| formula | system | functional | remark | result |
|---|---|---|---|---|
| Si3Ge (112) [diamond structure (110)]/GdTaO4 (001) junction | - | r2SCAN+rVV10 | - | interface separation energy 1.17 J m-2; shortest interfacial contact distance 1.71 Å; interface dipole potential 0.85 eV |
| ZnGeAs2 (101) on top of CuAlSe2 (101), coincidence cell 2 | - | DFT-HSE06 | this method missed its lab check | valence-band edge of the film above that of the substrate 0.25 eV; conduction-band edge of the film above that of the substrate -1.01 eV |
| P4/nmm BiOBr(001) on Imma SiB3(110) | - | r2SCAN+rVV10 with HSE06 band edges | - | valence-band edge of the film above that of the substrate -2.26 eV |
| Be (10-11)/CuNbO3 (110) junction | - | r2SCAN+rVV10 | - | shortest interfacial contact distance 1.56 Å; interface dipole potential 0.28 eV |
| YB4 (100)/RbTmS2 (0001) junction | - | r2SCAN+rVV10 | - | shortest interfacial contact distance 3.03 Å; interface dipole potential 3.02 eV |
| Cu (001) deposited on Ta-ended TaB2 (0001) | - | r2SCAN+rVV10 | - | work of interfacial separation per unit area 4.67 J m-2; work of adhesion (limited to the metal's work of cohesion) 4.04 J m-2; contact angle θ 0 degrees; interfacial separation 2.11 Å |
| CdSnP2 (110) on top of AgInS2 (110) | - | r2SCAN+rVV10 with dielectric-dependent hybrid r2SCAN band edges | not checked against measurements | valence-band edge of the film above that of the substrate 0.64 eV; conduction-band edge of the film above that of the substrate 0.17 eV |
| Ir (001) deposited on Sb2O3 (100) | - | r2SCAN+rVV10 | this method failed a lab check: a work of adhesion's change between two substrates | work of interfacial separation per unit area 1.22 J m-2; work of adhesion (limited to the metal's work of cohesion) 1.22 J m-2; contact angle θ 131 degrees |
| cubic HfO2 (111)/monolayer MoTe2 junction | - | r2SCAN+rVV10 | an idealized interface; this method failed its lab check | inverse interfacial capacitance density at fixed ionic positions 5.9 m²/F; ΔEOT (frozen ions) 2.0 Å |
| PdCu on Si(111) | - | DFT-r2SCAN | - | interfacial energy γ -0.88 J m-2 |
| K (110) deposited on TaC (001) | - | r2SCAN+rVV10 | - | work of interfacial separation per unit area 0.65 J m-2; work of adhesion (limited to the metal's work of cohesion) 0.26 J m-2; contact angle θ 0 degrees; interfacial separation 2.95 Å |
| Ho2O2Se (01-11) on top of MgTiO3 (01-12) | - | r2SCAN+rVV10 with HSE06 band edges | 4f levels left out | valence-band edge of the film above that of the substrate 2.54 eV; conduction-band edge of the film above that of the substrate 0.23 eV |
| Ba3Ni on amorphous HfSiO4 | - | DFT-r2SCAN | a learned potential made the glass | separated-electrode WF 2.286 eV |
| YCuS2 (101) on top of As2Te3 (001) | - | r2SCAN+rVV10 with HSE06 band edges | - | valence-band edge of the film above that of the substrate -0.80 eV; conduction-band edge of the film above that of the substrate 1.19 eV |
| ScGa2/Si (110) | - | r2SCAN with HSE06 band edges | this method failed its lab check | n-type barrier height 0.37 eV; p-type barrier height 0.75 eV |
| CaP (10-10)/GeSb2Te4 (0001) junction | - | r2SCAN+rVV10 | - | interface separation energy 0.68 J m-2; shortest interfacial contact distance 3.07 Å; interface dipole potential -1.06 eV |
| I-42d ZnGeAs2(101) on I-42d ZnSnAs2(101), fit 2 | - | DFT-HSE06 | not checked against measurements | valence-band edge of the film above that of the substrate -0.02 eV; conduction-band edge of the film above that of the substrate 0.37 eV |
| F-43m InAs(100) on F-43m CuI(100), fit 2 | - | DFT-HSE06 | not checked against measurements | valence-band edge of the film above that of the substrate -0.41 eV; conduction-band edge of the film above that of the substrate -2.67 eV |
| Ta2B/AlAs (001) | - | r2SCAN with HSE06 band edges | this method failed its lab check | n-type barrier height 0.73 eV; p-type barrier height 1.27 eV |
| largely disordered Zr3Au electrode on amorphous ZrO2, with 4.5 O/nm² at the interface | - | DFT-r2SCAN | a learned potential made the glass | separated-electrode WF 3.826 eV |
| Te-doped TiSi(111)/Si(001) interface (Te on Si site) | 1.12×10¹⁴ cm⁻² | DFT-r2SCAN | a lone dopant may differ; an idealized interface; this method failed its lab check | ΔE_seg (bulk Si → interface) -1.86 eV; transfer energy from bulk Si to bulk TiSi 0.37 eV |
| crystalline Nb3Re electrode on amorphous HfO2, with 4.5 O/nm² at the interface | - | DFT-r2SCAN | a learned potential made the glass | separated-electrode WF 5.178 eV; work of separation with slabs frozen at the interface geometry 3.651 J m-2 |
| I4/mmm Sm2O2Te(103) on I4/mmm Bi2O2Se(103) | - | r2SCAN+rVV10 | - | interface separation energy 1.62 J m-2; shortest interfacial contact distance 2.25 Å; interface dipole potential -0.22 eV |
| arsenic replacing silicon at the interface between TiN(111) and Si(111) | 1.95×10¹⁴ cm⁻² | DFT-r2SCAN | a lone dopant may differ; an idealized interface; this method failed its lab check | dopant-induced shift of the electron Schottky barrier 0.32 eV |